Simulation summary

formula  space group  system  theory  remark  result
La7Os4C9  C2/m  r2SCAN structure, axes b < c < a  HSE06 + Boltzmann transport with a constant mean free path  the same calculation in r2SCAN missed its lab check  orientation-averaged normal Hall coefficient at 295 K (low field, negative for n-type conduction) 8.93 ×10⁻¹⁰ m³/C
LaCoGe3  I4mm  r2SCAN structure  PBEsol + Boltzmann transport with a constant mean free path  the same calculation in r2SCAN missed its lab check  ordinary low-field Hall coefficient RH for B ∥ a at 295 K (negative for electrons) 0.879 ×10⁻¹⁰ m³/C; weak-field ordinary Hall constant at 295 K for a c-axis field (positive if hole-like) 2.15 ×10⁻¹⁰ m³/C; orientation-averaged normal Hall coefficient at 295 K (low field, negative for n-type conduction) 1.30 ×10⁻¹⁰ m³/C
half-Heusler MgNiSb  -  geometry optimized at the r²SCAN level  LAK + Boltzmann transport with a constant relaxation time  the same calculation in r2SCAN missed its lab check on Hall coefficients for a constant mean free path  ordinary low-field Hall coefficient RH at 295 K (negative for electrons) 1.83 ×10⁻¹⁰ m³/C
C15 LaPt2  Fd-3m, No. 227  geometry optimized at the r²SCAN level  PBEsol + Boltzmann transport with a constant relaxation time  the same calculation in r2SCAN missed its lab check on Hall coefficients for a constant mean free path  ordinary low-field Hall coefficient RH at 295 K (negative for electrons) 14.7 ×10⁻¹⁰ m³/C
spinel CuRh2S4  Fd-3m  r2SCAN structure  r2SCAN with spin–orbit coupling + Boltzmann transport with a constant relaxation time  the same calculation in r2SCAN missed its lab check on Hall coefficients for a constant mean free path; the mean Hall coefficient's sign depends on the scattering that is assumed  ordinary low-field Hall coefficient RH at 295 K (negative for electrons) -6.23 ×10⁻¹⁰ m³/C
SrPb  Cmcm, No. 63  DFT-r2SCAN optimised structure, c0 < a0 < b0  LAK + Boltzmann transport with a constant relaxation time  the same calculation in r2SCAN missed its lab check on Hall coefficients for a constant mean free path; a component's sign depends on the scattering that is assumed; so anisotropic that a polycrystal's value can lie far from the mean  ordinary low-field Hall coefficient RH for B ∥ a at 295 K (negative for electrons) -16.5 ×10⁻¹⁰ m³/C; ordinary RH at 295 K (H ∥ b, low-field limit, negative if electron-like) 10.4 ×10⁻¹⁰ m³/C; weak-field ordinary Hall constant at 295 K for a c-axis field (positive if hole-like) -2.10 ×10⁻¹⁰ m³/C; orientation-averaged normal Hall coefficient at 295 K (low field, negative for n-type conduction) -2.74 ×10⁻¹⁰ m³/C
half-Heusler MgNiBi  F-43m, No. 216  geometry optimized at the r²SCAN level  r2SCAN with spin–orbit coupling + Boltzmann transport with a constant relaxation time  the same calculation in r2SCAN missed its lab check on Hall coefficients for a constant mean free path  ordinary low-field Hall coefficient RH at 295 K (negative for electrons) 1.40 ×10⁻¹⁰ m³/C
Sc9Ni5Ge8  Immm, No. 71  r2SCAN-relaxed structure, a < b < c  PBEsol + Boltzmann transport with a constant mean free path  the same calculation in r2SCAN missed its lab check; a component's sign depends on the scattering that is assumed; may not be converged; so anisotropic that a polycrystal's value can lie far from the mean  ordinary low-field Hall coefficient RH for B ∥ a at 295 K (negative for electrons) 8.58 ×10⁻¹⁰ m³/C; ordinary RH at 295 K (H ∥ b, low-field limit, negative if electron-like) -1.38 ×10⁻¹⁰ m³/C; weak-field ordinary Hall constant at 295 K for a c-axis field (positive if hole-like) 0.696 ×10⁻¹⁰ m³/C; orientation-averaged normal Hall coefficient at 295 K (low field, negative for n-type conduction) 2.63 ×10⁻¹⁰ m³/C
Cs5Cd2Tl11  Amm2, No. 38  r²SCAN geometry, a < c < b setting  HSE06 + Boltzmann transport with a constant mean free path  the same calculation in r2SCAN missed its lab check; so anisotropic that a polycrystal's value can lie far from the mean  ordinary low-field Hall coefficient RH for B ∥ a at 295 K (negative for electrons) 139 ×10⁻¹⁰ m³/C; ordinary RH at 295 K (H ∥ b, low-field limit, negative if electron-like) 74.9 ×10⁻¹⁰ m³/C; weak-field ordinary Hall constant at 295 K for a c-axis field (positive if hole-like) 58.6 ×10⁻¹⁰ m³/C; orientation-averaged normal Hall coefficient at 295 K (low field, negative for n-type conduction) 90.8 ×10⁻¹⁰ m³/C
LiPt  P-6m2, No. 187  -  PBEsol + Boltzmann transport with electron-phonon scattering  the same calculation in r2SCAN missed its lab check on Hall coefficients for a constant mean free path; so anisotropic that a polycrystal's value can lie far from the mean  ordinary low-field Hall coefficient RH for B ∥ a at 295 K (negative for electrons) -0.801 ×10⁻¹⁰ m³/C; weak-field ordinary Hall constant at 295 K for a c-axis field (positive if hole-like) 1.95 ×10⁻¹⁰ m³/C; orientation-averaged normal Hall coefficient at 295 K (low field, negative for n-type conduction) 0.114 ×10⁻¹⁰ m³/C
Mg2Ga5  I4/mmm, No. 139  geometry optimized at the r²SCAN level  HSE06 + Boltzmann transport with a constant relaxation time  the same calculation in r2SCAN missed its lab check on Hall coefficients for a constant mean free path; a component's sign depends on the scattering that is assumed  ordinary low-field Hall coefficient RH for B ∥ a at 295 K (negative for electrons) 5.25 ×10⁻¹⁰ m³/C; weak-field ordinary Hall constant at 295 K for a c-axis field (positive if hole-like) 1.42 ×10⁻¹⁰ m³/C; orientation-averaged normal Hall coefficient at 295 K (low field, negative for n-type conduction) 3.98 ×10⁻¹⁰ m³/C
Mg2Rh5GeB2  P4/mbm  r2SCAN structure  LAK + Boltzmann transport with a constant relaxation time  the same calculation in r2SCAN missed its lab check on Hall coefficients for a constant mean free path  ordinary low-field Hall coefficient RH for B ∥ a at 295 K (negative for electrons) 10.6 ×10⁻¹⁰ m³/C; weak-field ordinary Hall constant at 295 K for a c-axis field (positive if hole-like) 7.94 ×10⁻¹⁰ m³/C; orientation-averaged normal Hall coefficient at 295 K (low field, negative for n-type conduction) 9.73 ×10⁻¹⁰ m³/C
ZrNiSi  Pnma, No. 62  after r2SCAN structural relaxation, unit cell with b < a < c  HSE06 + Boltzmann transport with a constant relaxation time  the same calculation in r2SCAN missed its lab check on Hall coefficients for a constant mean free path  ordinary low-field Hall coefficient RH for B ∥ a at 295 K (negative for electrons) -169 ×10⁻¹⁰ m³/C; ordinary RH at 295 K (H ∥ b, low-field limit, negative if electron-like) 42.7 ×10⁻¹⁰ m³/C; weak-field ordinary Hall constant at 295 K for a c-axis field (positive if hole-like) 90.6 ×10⁻¹⁰ m³/C; orientation-averaged normal Hall coefficient at 295 K (low field, negative for n-type conduction) -11.8 ×10⁻¹⁰ m³/C
Ti5Al2C3 MAX phase  -  geometry optimized at the r²SCAN level  r2SCAN + Boltzmann transport with a constant mean free path  this method missed its lab check; the bands' parts of the mean Hall coefficient nearly cancel, so unequal scattering could change even its sign; so anisotropic that a polycrystal's value can lie far from the mean  ordinary low-field Hall coefficient RH for B ∥ a at 295 K (negative for electrons) -3.54 ×10⁻¹⁰ m³/C; weak-field ordinary Hall constant at 295 K for a c-axis field (positive if hole-like) 3.02 ×10⁻¹⁰ m³/C; orientation-averaged normal Hall coefficient at 295 K (low field, negative for n-type conduction) -1.35 ×10⁻¹⁰ m³/C
YNiAl4  Cmcm, No. 63  r²SCAN geometry, a < c < b setting  LAK + Boltzmann transport with a constant relaxation time  the same calculation in r2SCAN missed its lab check on Hall coefficients for a constant mean free path; so anisotropic that a polycrystal's value can lie far from the mean  ordinary low-field Hall coefficient RH for B ∥ a at 295 K (negative for electrons) 2.25 ×10⁻¹⁰ m³/C; ordinary RH at 295 K (H ∥ b, low-field limit, negative if electron-like) 0.534 ×10⁻¹⁰ m³/C; weak-field ordinary Hall constant at 295 K for a c-axis field (positive if hole-like) 1.07 ×10⁻¹⁰ m³/C; orientation-averaged normal Hall coefficient at 295 K (low field, negative for n-type conduction) 1.28 ×10⁻¹⁰ m³/C
Y3In5  Cmcm, No. 63  after r2SCAN structural relaxation, unit cell with b < a < c  PBEsol + Boltzmann transport with a constant relaxation time  the same calculation in r2SCAN missed its lab check on Hall coefficients for a constant mean free path; the mean Hall coefficient's sign depends on the scattering that is assumed  ordinary low-field Hall coefficient RH for B ∥ a at 295 K (negative for electrons) -1.36 ×10⁻¹⁰ m³/C; ordinary RH at 295 K (H ∥ b, low-field limit, negative if electron-like) -5.72 ×10⁻¹⁰ m³/C; weak-field ordinary Hall constant at 295 K for a c-axis field (positive if hole-like) -5.06 ×10⁻¹⁰ m³/C; orientation-averaged normal Hall coefficient at 295 K (low field, negative for n-type conduction) -4.05 ×10⁻¹⁰ m³/C
C54 TiSi2  Fddd  r2SCAN structure, axes a < b < c  LAK + Boltzmann transport with a constant relaxation time  the same calculation in r2SCAN missed its lab check on Hall coefficients for a constant mean free path; the mean Hall coefficient's sign depends on the scattering that is assumed  ordinary low-field Hall coefficient RH for B ∥ a at 295 K (negative for electrons) 0.000 ×10⁻¹⁰ m³/C; ordinary RH at 295 K (H ∥ b, low-field limit, negative if electron-like) -1.22 ×10⁻¹⁰ m³/C; weak-field ordinary Hall constant at 295 K for a c-axis field (positive if hole-like) -0.586 ×10⁻¹⁰ m³/C; orientation-averaged normal Hall coefficient at 295 K (low field, negative for n-type conduction) -0.603 ×10⁻¹⁰ m³/C
Na2Au  I4/mcm, No. 140  geometry optimized at the r²SCAN level  r2SCAN with spin–orbit coupling + Boltzmann transport with a constant relaxation time  the same calculation in r2SCAN missed its lab check on Hall coefficients for a constant mean free path; a component's sign depends on the scattering that is assumed; so anisotropic that a polycrystal's value can lie far from the mean  ordinary low-field Hall coefficient RH for B ∥ a at 295 K (negative for electrons) -1.44 ×10⁻¹⁰ m³/C; weak-field ordinary Hall constant at 295 K for a c-axis field (positive if hole-like) 1.83 ×10⁻¹⁰ m³/C; orientation-averaged normal Hall coefficient at 295 K (low field, negative for n-type conduction) -0.348 ×10⁻¹⁰ m³/C
Lu2Mo2C3  C2/m  r2SCAN structure, axes b < c < a  r2SCAN with spin–orbit coupling + Boltzmann transport with a constant relaxation time  the same calculation in r2SCAN missed its lab check on Hall coefficients for a constant mean free path; the mean Hall coefficient's sign depends on the scattering that is assumed; so anisotropic that a polycrystal's value can lie far from the mean  orientation-averaged normal Hall coefficient at 295 K (low field, negative for n-type conduction) -4.57 ×10⁻¹⁰ m³/C
Ca7Tl3N2  Cmmm, No. 65  DFT-r2SCAN optimised structure, c0 < a0 < b0  r2SCAN + Boltzmann transport with a constant mean free path  this method missed its lab check; a component's sign depends on the scattering that is assumed; may not be converged; so anisotropic that a polycrystal's value can lie far from the mean  ordinary low-field Hall coefficient RH for B ∥ a at 295 K (negative for electrons) -0.440 ×10⁻¹⁰ m³/C; ordinary RH at 295 K (H ∥ b, low-field limit, negative if electron-like) 0.592 ×10⁻¹⁰ m³/C; weak-field ordinary Hall constant at 295 K for a c-axis field (positive if hole-like) 14.7 ×10⁻¹⁰ m³/C; orientation-averaged normal Hall coefficient at 295 K (low field, negative for n-type conduction) 4.96 ×10⁻¹⁰ m³/C
B33 ZrNi  Cmcm  r2SCAN structure, axes a < c < b  PBEsol + Boltzmann transport with a constant relaxation time  the same calculation in r2SCAN missed its lab check on Hall coefficients for a constant mean free path; the lattice has imaginary phonons at 295 K in one or more functionals; a component's sign depends on the scattering that is assumed  ordinary low-field Hall coefficient RH for B ∥ a at 295 K (negative for electrons) -1.93 ×10⁻¹⁰ m³/C; ordinary RH at 295 K (H ∥ b, low-field limit, negative if electron-like) -0.048 ×10⁻¹⁰ m³/C; weak-field ordinary Hall constant at 295 K for a c-axis field (positive if hole-like) -1.91 ×10⁻¹⁰ m³/C; orientation-averaged normal Hall coefficient at 295 K (low field, negative for n-type conduction) -1.30 ×10⁻¹⁰ m³/C
Li2AgPb  F-43m  r2SCAN structure  r2SCAN with spin–orbit coupling + Boltzmann transport with a constant mean free path  the same calculation in r2SCAN missed its lab check  ordinary low-field Hall coefficient RH at 295 K (negative for electrons) 3.03 ×10⁻¹⁰ m³/C
gamma''-NbNi3  -  geometry optimized at the r²SCAN level  r2SCAN with spin–orbit coupling + Boltzmann transport with a constant mean free path  the same calculation in r2SCAN missed its lab check  ordinary low-field Hall coefficient RH for B ∥ a at 295 K (negative for electrons) 1.05 ×10⁻¹⁰ m³/C; weak-field ordinary Hall constant at 295 K for a c-axis field (positive if hole-like) 0.667 ×10⁻¹⁰ m³/C; orientation-averaged normal Hall coefficient at 295 K (low field, negative for n-type conduction) 0.920 ×10⁻¹⁰ m³/C
hexagonal tungsten monocarbide  P-6m2, No. 187  geometry optimized at the r²SCAN level  r2SCAN + Boltzmann transport with a constant relaxation time  this method missed its lab check on Hall coefficients for a constant mean free path  ordinary low-field Hall coefficient RH for B ∥ a at 295 K (negative for electrons) 13.5 ×10⁻¹⁰ m³/C; weak-field ordinary Hall constant at 295 K for a c-axis field (positive if hole-like) 16.4 ×10⁻¹⁰ m³/C; orientation-averaged normal Hall coefficient at 295 K (low field, negative for n-type conduction) 14.5 ×10⁻¹⁰ m³/C
LaAuCd  P-62m  r2SCAN structure  r2SCAN + Boltzmann transport with a constant relaxation time  this method missed its lab check on Hall coefficients for a constant mean free path; a component's sign depends on the scattering that is assumed  ordinary low-field Hall coefficient RH for B ∥ a at 295 K (negative for electrons) 1.15 ×10⁻¹⁰ m³/C; weak-field ordinary Hall constant at 295 K for a c-axis field (positive if hole-like) 7.42 ×10⁻¹⁰ m³/C; orientation-averaged normal Hall coefficient at 295 K (low field, negative for n-type conduction) 3.24 ×10⁻¹⁰ m³/C
Td-niobium iridium tetratelluride  -  r2SCAN-relaxed structure, a < b < c  r2SCAN + Boltzmann transport with a constant relaxation time  this method missed its lab check on Hall coefficients for a constant mean free path; without dispersion, so weakly bound layers or chains may lie too far apart; its Fermi surface is small, so slight doping could change this greatly; so anisotropic that a polycrystal's value can lie far from the mean  ordinary low-field Hall coefficient RH for B ∥ a at 295 K (negative for electrons) 272 ×10⁻¹⁰ m³/C; ordinary RH at 295 K (H ∥ b, low-field limit, negative if electron-like) 103 ×10⁻¹⁰ m³/C; weak-field ordinary Hall constant at 295 K for a c-axis field (positive if hole-like) -156 ×10⁻¹⁰ m³/C; orientation-averaged normal Hall coefficient at 295 K (low field, negative for n-type conduction) 72.9 ×10⁻¹⁰ m³/C
Au2Be  I4/mmm, No. 139  -  RPBE + Boltzmann transport with electron-phonon scattering  the same calculation in r2SCAN missed its lab check on Hall coefficients for a constant mean free path; the functionals disagree on the Hall coefficient's sign  ordinary low-field Hall coefficient RH for B ∥ a at 295 K (negative for electrons) -0.658 ×10⁻¹⁰ m³/C; weak-field ordinary Hall constant at 295 K for a c-axis field (positive if hole-like) -0.214 ×10⁻¹⁰ m³/C; orientation-averaged normal Hall coefficient at 295 K (low field, negative for n-type conduction) -0.510 ×10⁻¹⁰ m³/C; μ_Hall (295 K, e-ph scattering only, from direction-averaged quantities) 5.6 cm2/V·s
MgCu2-type SrAl2  -  geometry optimized at the r²SCAN level  r2SCAN with spin–orbit coupling + Boltzmann transport with a constant mean free path  the same calculation in r2SCAN missed its lab check  ordinary low-field Hall coefficient RH at 295 K (negative for electrons) 4.03 ×10⁻¹⁰ m³/C
Zr2NiP  P2_1/m, No. 11  after r2SCAN structural relaxation, unit cell with b < a < c  LAK + Boltzmann transport with a constant relaxation time  the same calculation in r2SCAN missed its lab check on Hall coefficients for a constant mean free path; so anisotropic that a polycrystal's value can lie far from the mean  orientation-averaged normal Hall coefficient at 295 K (low field, negative for n-type conduction) 1.63 ×10⁻¹⁰ m³/C
NiSbSe  P2_13, No. 198  geometry optimized at the r²SCAN level  r2SCAN with spin–orbit coupling + Boltzmann transport with a constant mean free path  the same calculation in r2SCAN missed its lab check; the mean Hall coefficient's sign depends on the scattering that is assumed  ordinary low-field Hall coefficient RH at 295 K (negative for electrons) 3.17 ×10⁻¹⁰ m³/C
BaRh2P2  I4/mmm, No. 139  geometry optimized at the r²SCAN level  HSE06 + Boltzmann transport with a constant relaxation time  the same calculation in r2SCAN missed its lab check on Hall coefficients for a constant mean free path; a component's sign depends on the scattering that is assumed  ordinary low-field Hall coefficient RH for B ∥ a at 295 K (negative for electrons) 0.330 ×10⁻¹⁰ m³/C; weak-field ordinary Hall constant at 295 K for a c-axis field (positive if hole-like) -0.684 ×10⁻¹⁰ m³/C; orientation-averaged normal Hall coefficient at 295 K (low field, negative for n-type conduction) -0.008 ×10⁻¹⁰ m³/C
TiOsP  P-62m, No. 189  geometry optimized at the r²SCAN level  r2SCAN + Boltzmann transport with a constant mean free path  this method missed its lab check; a component's sign depends on the scattering that is assumed; so anisotropic that a polycrystal's value can lie far from the mean  ordinary low-field Hall coefficient RH for B ∥ a at 295 K (negative for electrons) 1.03 ×10⁻¹⁰ m³/C; weak-field ordinary Hall constant at 295 K for a c-axis field (positive if hole-like) 9.47 ×10⁻¹⁰ m³/C; orientation-averaged normal Hall coefficient at 295 K (low field, negative for n-type conduction) 3.84 ×10⁻¹⁰ m³/C